DFT results

| Crystal | Case | Functional | Remark | one third of the trace of the 95Mo hyperfine tensor A, atom with the most spin, charge state +1 [MHz] |
|---|---|---|---|---|
| S vacancy near the interface of amorphous HfO2 on monolayer MoS2 | 1.5 Å from interface 2 on the monolayer MoS2 side, 3-fold Mo-coordinated site | HSE06+D3(BJ) | one site in one model; this method missed its lab check | -21.1 |